At the HSEsol level, TiPtSi in F-43m shows an E_f of -1.1 eV/atom.